First-principles data

[r2SCAN with HSE06 band edges] (H3O)LiSO4 (Pna21), point defect Eu_Li (remark: further charges may be stable): number of unpaired electrons (q = +2) = 6, number of unpaired electrons (q = +1) = 7, number of unpaired electrons (q = 0) = 8
[HSE06] HgGa4P4Se (R3m), interstitial H: trap level Et − Ev (+1/−1) = 1.25 eV, trap depth Ec − Et (+1/−1) = 0.38 eV
[r2SCAN with HSE06 band edges] Zn2SiO4-III (Pnma), point defect v_Zn, growth conditions giving the lowest defect formation energy: formation energy (charge +2, Fermi level at VBM) = 4.83 eV, formation energy (charge -1, Fermi level at VBM) = 5.88 eV, formation energy (charge -2, Fermi level at VBM) = 8.24 eV
[r2SCAN+rVV10] Cd4BeSe5 (I-4), self-trapped electron (remark: no self-trapped carrier was found): stabilisation energy of the self-trapped state = 0.00 eV
[r2SCAN+rVV10 with HSE06 band edges] SnSiSe3 (P21/c), point defect Sn_Se, Wyckoff site 4e at 0.51, 0.72, 0.81, growth conditions giving the lowest defect formation energy: formation energy (EF = Eg/2) = 1.77 eV
[r2SCAN+rVV10 with HSE06 band edges] CdAlAsSe (R3m), point defect v_As, growth conditions giving the lowest defect formation energy (remark: further charges may be stable): formation energy (charge +3, Fermi level at VBM) = 1.29 eV, formation energy (charge +2, Fermi level at VBM) = 1.96 eV, formation energy (charge +1, Fermi level at VBM) = 1.99 eV, formation energy (charge 0, Fermi level at VBM) = 3.12 eV, formation energy (charge -1, Fermi level at VBM) = 4.58 eV, formation energy (charge -2, Fermi level at VBM) = 6.33 eV
[r2SCAN] (1 0 0)-oriented Y5Cu3 surface (P4/mmm), terminated by 2 Y (out of Y2Cu2), with Y3Cu beneath: electron work function = 3.32 eV
[HSE06] (1 0 1)-oriented Ag2CuAsS4 surface (I-4), terminated by a half-occupied layer of Ag, with S beneath, from the bulk band edges: electron affinity (EA) = 4.36 eV
[HSE06] LiYW2O8 (P2/c), (011) surface, ending in O over half a plane of Li2O2 and W, from the bulk band edges: electron affinity (EA) = 3.64 eV
[r2SCAN with HSE06 band edges] BeSnAsP (I212121), point defect Al_Sn, growth conditions giving the lowest defect formation energy: formation energy (charge 0, Fermi level at VBM) = 0.76 eV, formation energy (charge -1, Fermi level at VBM) = 0.79 eV
[r2SCAN] (1 0 1)-oriented Nb7B4C4 surface (Immm), B-terminated, with Nb and C beneath: outward relaxation of surface B atoms relative to the slab center = -0.19 angstrom
[HSE06] (1 1 1)-oriented ordered Mg0.75Zn0.25O surface (P4/mmm), terminated by a half-occupied layer of ZnO, with MgO beneath, from the bulk band edges: E_vac − E_VBM = 5.59 eV
[HSE06] β-Ga2O3, arsenic hopping between interstitial positions, +3 charge state: migration energy barrier along the [0 1 0] direction = 0.83 eV
[r2SCAN] Ti7TaC8 (Fm-3m), (100) surface, ending in Ti4C4 over Ti3TaC4: electron work function = 4.33 eV
[DD-RSH-CAM] Pb3ZrTi2O9 (Cm), N on O's site, site 4b at 0.2 0.25 -0.03: trap level Et − Ev (+3/+2) = 0.51 eV, trap depth Ec − Et (+3/+2) = 3.49 eV, trap level Et − Ev (+2/−1) = 1.35 eV, trap depth Ec − Et (+2/−1) = 2.65 eV
[r2SCAN] (2 1 0)-oriented La2IrO5 surface (I4/m), LaO-terminated, with IrO3 beneath: surface energy γ = 1.27 J/m^2
[r2SCAN with HSE06 band edges] BaAgScS3 (Pnma), point defect Zr_Sc (remark: further charges may be stable): trap level Et − Ev (+1/0) = 1.46 eV, trap depth Ec − Et (+1/0) = 0.42 eV
[r2SCAN] (1 0 0)-oriented Sc4Cu3Ag surface (P4/mmm), terminated by 4 Sc, with Cu3Ag beneath and, on the other side, Cu3Ag-terminated, with 4 Sc beneath: avg. surface energy γs = 1.64 J/m^2, mean surface stress (fxx + fyy)/2 (tension positive) = 1.1 N/m
[HSE06] zinc-blende Si0.5Ge0.5, C_Si–F_i complex, modeled as an ordered alloy (remark: C_Si–F_i(+1) can rearrange into a lower defect; C_Si(0) can rearrange into a lower defect; F_i(+1) can rearrange into a lower defect; F_i can rearrange into a lower defect): binding energy Eb (energy cost of separating the pair) for C_Si^{0} + F_i^{+1} ⇌ (C_Si–F_i)^{+1} = 0.34 eV
[r2SCAN+rVV10 with HSE06 band edges] TiS3 (P21/m), point defect P_S, 2e site (0.03, 0.25, 0.82): ZPL energy for electron capture by the 0 charge state = 0.56 eV, structural relaxation energy after a defect of charge 0 captures an electron = 0.24 eV, mean energy of the phonons coupled to electron capture by a center of charge 0 = 35 meV, lower bound on the Huang–Rhys factor S for electron capture in charge state 0 = 6.8, classical barrier height Eb for radiationless electron capture at defect charge 0 = 0.11 eV, peak emission energy Eem for electron capture at charge 0 (if radiative) = 0.33 eV
[r2SCAN] BaSiO3 (C2/c), (10-1) surface, ending in O over Ba: outward relaxation of surface O atoms relative to the slab center = -0.12 angstrom
[r2SCAN] (1 1 1)-oriented Ba2YbReO6 surface (Fm-3m), terminated by a half-occupied layer of Yb, with BaO3 beneath: direction-averaged surface stress (tensile positive) = 0.8 N/m
[r2SCAN+rVV10 with HSE06 band edges] HgInAsSe (R3m), point defect Li_Hg: trap level Et − Ev (0/−1) = 0.02 eV, trap depth Ec − Et (0/−1) = 0.18 eV
[r2SCAN] Rb3PO4 (Pnma), (100) surface, ending in O over 2 Rb: filled surface-state position with respect to the VB maximum = 0.52 eV, depth of empty surface states below the conduction band minimum = 0.37 eV, direction-averaged surface stress (tensile positive) = 0.3 N/m